Simulation summary

At the r2SCAN level, Al in place of Si at the interface of C54-TiSi2(311) on Si(111) (0.43×10¹⁴ per cm²) (remark: the contact is strongly strained; the reference site may not be converged; an idealized interface; this method failed its lab check) shows a segregation energy from bulk Si of -1.31 eV and a segregation energy from bulk C54-TiSi2 of -0.56 eV.
According to r²SCAN+rVV10, F-43m AlSb(110) with a Pm-3m YZn(110) overlayer has a shortest distance across the interface of 2.60 Å and a dipole potential step across the interface of -0.62 eV.